Computed values

WC run on alpha-tin (Fd-3m, cubic) finished: density of states within about 0.2 eV of the Fermi level = 0.072 states/eV per atom
SevenNet-0 (machine-learned potential) run on Mn3CdGe2 (P6/mmm) finished: lowest optical phonon at the zone centre (negative if imaginary) = 45.55 cm⁻¹
PBEsol run on Mo3Pt2 (P63/mmc, hexagonal) finished: formation energy = 0.58 eV per atom
HSE06 run on Cs2Ca2PAs (P4mm) finished: calculated band gap = 2.31 eV